Computed values

compound	symmetry	case	functional	wire-grid polarisation extinction ratio for 365 nm light [dB]	transmittance of the wire-grid polariser at a wavelength of 365 nm [%]
LaPd4Sb2	P4_2/mnm	-	Meep, on r2SCAN	21.5	65
VMo2O6	P42/mnm	gap: HSE06, wavelength: 365, period: 100, width: 30, height: 150	Meep, on r2SCAN+rVV10	18.9	71
FeGe	C2/m	-	Meep, on r2SCAN	26.2	65
CaAu4Cd2	I4/mmm	-	Meep, on r2SCAN	17.0	61